hybrid DFT (HSE06) run on hexagonal PbTe (P63/mmc, #194), uniaxial strain ε = +1.6% along [11-20] finished: mean transverse strain = -0.485 %
optB88-vdW run on Y6SnGeC2 (Fm-3m) finished: computed band gap = 0.00 eV
DFT (r2SCAN) run on triclinic ordered Sn0.2Ge0.7Si0.1 (P1, #1) finished: formation energy = 0.03 eV per atom
DFT (PBEsol) run on rhombohedral Ag2In (R3m, #160) finished: resistivity from phonons at 300 K (in the basal plane) = 6.939 μΩ cm, resistivity from phonons at 300 K (along c) = 6.485 μΩ cm, electron-phonon coupling constant λ = 0.368, electrons' mean free path at 300 K = 15.15 nm
hybrid DFT (HSE06) run on trigonal Zr2TaSiC4 (P3m1, #156) finished: computed band gap = 0.00 eV
HISS run on L12 Ag3In (remark: without LO-TO splitting) finished: highest zone-center phonon = 148 cm⁻¹
hybrid DFT (HSE06) run on trigonal LaMnSbO6 (P312, #149), (10-10)-plane biaxial strain: -3%, cell clamped out of plane finished: lowest optical phonon at the zone centre (negative if imaginary) = 119.2 cm⁻¹
hybrid DFT (HSE06) run on tetragonal MgIr2Ga (P4/mmm, #123), -0.75% isotropic strain within the (100) plane finished: computed band gap = 0.00 eV
hybrid DFT (HSE06) run on tetragonal W2SiP (P4mm, #99) finished: density of states within about 0.2 eV of the Fermi level = 0.236 states/eV per atom, mean Fermi velocity = 7.202 10⁵ m/s
hybrid DFT (HSE06) run on monoclinic ordered Mg0.25Zn0.75Se0.75Te0.25 (Cm, #8) finished: mean distance from Zn to its 4 nearest neighbours = 2.532 Å, mean distance from Mg to its 4 nearest neighbours = 2.603 Å
optB88-vdW run on trigonal TiWP2 (P-3m1, #164) (remark: without LO-TO splitting) finished: highest zone-center phonon = 408 cm⁻¹
DFT (r2SCAN) run on CaB2HfO6 (R-3c), -2.4% biaxial strain in the (0001) plane finished: lattice constant a = 4.784 Å, lattice constant c = 33.52 Å, density = 5.041 g/cm³, mean distance to the nearest neighbour = 1.538 Å, shortest distance from B to its first shell of neighbours = 1.369 Å, longest distance from B to its first shell of neighbours = 1.369 Å